Computed values

Within HSE06, an O atom (bonded to 2 Si at 1.61 to 1.62 Å with an angle of 139°; 5.7 Å into the amorphous SiO2 from the interface) in a stack of SiO2 on Si(001) (remark: one small model of the interface) is found to have an intrinsic-atomic-orbital (IAO) charge of O (ground state) of -0.93 e.
An O atom (bonded to 1 Si at 1.71 Å and 2 Hf at 2.08 to 2.12 Å; 2.0 Å from the defect's centre; 0.1 Å into the monoclinic HfO2 from the interface) at an O vacancy (charge -1; spin moment 1 μB; 0.2 Å into the monoclinic HfO2 from the interface) in a stack of m-HfO2(001)/a-SiO2 heterostructure was studied in HSE06 (remark: one small model of the interface), where its intrinsic-atomic-orbital (IAO) charge of O (ground state) equals -0.81 e.
An O atom (bonded to 3 Hf at 2.02 to 2.33 Å; 2.8 Å into the amorphous HfSiO4 from the interface) in a stack of HfSiO4-on-silicon system with (001) substrate orientation was studied in HSE06 (remark: one small model of the interface), where its intrinsic-atomic-orbital (IAO) charge of O (ground state) equals -0.82 e.